Computed values

According to r2SCAN meta-GGA, ScLaRu2O6 [C2/m, no. 12] has a volume of 11.9 A^3/atom.
At the r2SCAN meta-GGA level, Mg2HfBiO6 [R3, no. 146] ((0001)-plane biaxial strain: -2.4%) shows a volume of 11.6 A^3/atom.
At the r2SCAN meta-GGA level, MgZrO3 [P4mm] shows a volume of 14.1 A^3/atom.
At the PET-MAD-S 1.6 (machine-learned potential) level, CaMgPH [R-3m, no. 166] ((0001)-plane biaxial strain: -1%) shows a volume of 18.3 A^3/atom.
According to SevenNet-l3i5 (machine-learned potential), Dy2CuGa [P4/mmm, no. 123] (uniaxial [001] strain of -0.75%) (remark: not the ground state) has a volume of 21.8 A^3/atom.
According to SOGGA11, CdZnSSe [P2/m, no. 10] has a volume of 19.6 A^3/atom.
At the GGA-PBEsol level, Pb4GaNbO8 [Cmmm] (at 2 GPa) shows a volume of 13.9 A^3/atom.
At the vdW-DF2 level, PbClI [C2/m, no. 12] shows a volume of 40.9 A^3/atom.
At the r2SCAN meta-GGA level, BaSrCo2O6 [P4/mmm] (started as P4/mmm) shows a volume of 11.5 A^3/atom.
According to GGA-PBEsol, Pt4Ni2Pd3 [Immm, no. 71] has a volume of 14.0 A^3/atom.
At the MACE-MPA-0 (machine-learned potential) level, Sn2Ge3SSe4 [R3m] (+1.2% biaxial strain in the (10-10) plane) shows a volume of 25.1 A^3/atom.
According to GGA-PBEsol, TaF3Cl [Pm-3m, no. 221] has a volume of 13.1 A^3/atom.
According to DFT-LDA, Ti4Rh4Sb3As [P-43m, no. 215] has a volume of 17.8 A^3/atom.
At the SCAN level, Sc2MoS [R-3m, no. 166] shows a volume of 18.6 A^3/atom.
At the r²SCAN+rVV10 level, Cd4SSe3 [P3m1] shows a volume of 27.7 A^3/atom.
At the DFT-LDA level, urea phase IV (CH4N2O) (pressurized to 1 GPa) shows a volume of 7.2 A^3/atom.